Computed values

[rev-vdW-DF2//r²SCAN+rVV10] ZrO2(-111) (monoclinic, fluorinated surface, 18.0 F/nm²), reaction Zr(THF)2* + 4 F* → Zr vacancy + ZrF4(THF)2(g) at a top Zr atom (originally bonded to 6 F; already out on the surface, 6.4 Å from its lattice site), for a reconstructed variant of the surface, lateral cell area 1.33 nm² (remark: not checked against measurements; the last uptake includes an O atom's return to its site; the surface has many rebuilt forms, and lower ones may exist; the surface is metastable, as it has a lower form): desorption energy of the etch product = 3.16 eV
[HSE06-D3(BJ)//r²SCAN+rVV10] CdF2(111) slab, reaction Cd(CO)2* + 2 F* → Cd vacancy + CdF2(CO)2(g) at a top Cd atom (originally bonded to 7 F), A = 1.50 nm² per surface cell (remark: not checked against measurements; a state may be metastable): desorption energy of the etch product = 2.32 eV
[ωB97M-V//r²SCAN+rVV10] SnF4(001) slab, reaction SnH2* + 2 F* → Sn vacancy + SnH2F2(g) at a top Sn atom (originally bonded to 6 F), A = 1.65 nm² per surface cell (remark: not checked against measurements; a state may be metastable): desorption energy of the etch product = 4.19 eV
[RPBE//r²SCAN+rVV10] NiF2(110) slab, reaction NiI2* → Ni vacancy + NiI2(g) at a top Ni atom (originally bonded to 5 F), A = 1.20 nm² per surface cell (remark: not checked against measurements): desorption energy of the etch product = 0.83 eV